{"compound": "scandium orthoaluminate (ScAlO3)", "space_group": "R3c", "method": "GGA-PBE", "computed band-gap energy [eV]": 4.79}